Computed values

Compound & Symmetry & Case & Method & Result \\
\hline
AgAl24O36 & P2/m & - & r2SCAN & density 3.33 g/cm^3; atomization energy per atom 6.28 eV per atom \\
InAl2Sb3 & P63mc & interstitial H & r²SCAN+rVV10, against HSE06's band edges & defect donor level below the conduction band edge 1.14 eV; acceptor ionization energy ΔEA from the valence band edge 0.21 eV; deepest defect level measured from the nearest band edge 0.21 eV; E_f(H_i⁺, EF = E_VBM) 1.62 eV \\